Compound, Symmetry, Theory, Refractive index at long wavelengths, Electronic permittivity, Refractive index at 589 nm, Abbe number, Onset of direct absorption at 1 per μm [eV], Computed onset above band gap [eV]
Cs2PbMgI6, Fm-3m, r2SCAN+rVV10 shifted to the HSE06 gap, 2.09, 4.35, 2.21, 11, 3.24, 0.44